Computed values

Crystal & Symmetry & Case & Theory & Remark & Log10 of the solubility in H atoms per host atom (100 °C) & Log10 of the solubility in H atoms per host atom (400 °C) & Log10 of the solubility in H atoms per host atom (800 °C) \\
\hline
titanium carbosilicide & P63/mmc & point defect H_{i}, 1 bar H2 atmosphere, in the absence of compound formation & RPBE on rescaled r2SCAN geometries & not checked against measurements & -10.4 & -7.3 & -5.8 \\